Computed values

## NbPt3 (space group Pm-3m)
r2SCAN results
ρ_calc: 17.93 g/cm³
energy relative to competing phases: 162 meV/atom
E_coh: 6.43 eV atom⁻¹
DOS at the Fermi level: 0.84 per eV per atom